Simulation summary

Within MACE-MPA-0 (machine-learned potential), ZnRh<sub>2</sub>Nb [Fm-3m] is found to have a V/N of 14.9 Å3/atom.

Within HSE06+D3, C<sub>14</sub>H<sub>4</sub>Se<sub>12</sub> [P2<sub>1</sub>] (in the unit cell of C<sub>14</sub>H<sub>4</sub>S<sub>12</sub>) is found to have a calculated electronic band gap of 1.60 eV.

Within DFT-HSE06, Cs3YF6 [Fm-3m] is found to have an electron band mass of 0.47 mₑ.

Within DFT-HSE06, Pb2SnSTe2 [I4/mmm] (at 3 GPa) is found to have a calculated minimum direct band gap of 0.357 eV.

CuPtCo<sub>4</sub> [Pmm2] was studied in DFT-r2SCAN, where its magnetic moment equals 1.33 μB per atom.

Mn<sub>2</sub>GeCl<sub>6</sub> [C2/m] (↑↑↓↓) was studied in DFT (LDA), where its magnetic moment equals 0.00 μB per atom.

Nb3Co3Pt2 [Pmm2] (on the lattice of Mo3Co3Pt2) was studied in DFT-PBEsol, where its magnetic moment equals 0.36 μB per atom.

Zn<sub>2</sub>Ni<sub>2</sub>SrBaGe<sub>4</sub> [C222] (at 4 GPa) was studied in DFT-r2SCAN, where its longest Sr bond length in the first coordination shell equals 3.331 Å and its volume strain ε<sub>V</sub> equals -4.923 %.

Within PET-MAD-S 1.6 (machine-learned potential), Al<sub>2</sub>BaO<sub>4</sub> [P6<sub>3</sub>22] (under uniaxial strain of +2.4% in the [0001] direction, other dimensions fixed) is found to have an E(ε) − E(0) of 5.745 meV per atom and a longitudinal stress in uniaxial tension (+) or compression (−) of 5.061 GPa.

Within rVV10, C<sub>18</sub>H<sub>8</sub>B<sub>2</sub>N<sub>4</sub>O<sub>4</sub> [P-1] (at 3 GPa) is found to have a lowest optical phonon frequency at Γ (imaginary shown as negative) of 40.72 cm^-1.

BiTaLi<sub>6</sub>O<sub>8</sub> [Fmm2] (under uniaxial strain of -3% in the [010] direction, other dimensions fixed) was studied in GW (G0W0 from PBEsol), where its calculated electronic band gap equals 4.37 eV.

TaTi<sub>3</sub>C<sub>3</sub> [Cmcm] ((010) biaxial strain, ε = -1.6%) was studied in DFT-PBEsol, where its density of states within about 0.4 eV of the Fermi energy equals 0.341 states/eV per atom, its E(ε) − E(0) equals 9.870 meV per atom and its average of the two in-plane principal stresses (tension taken as positive) equals -9.105 GPa.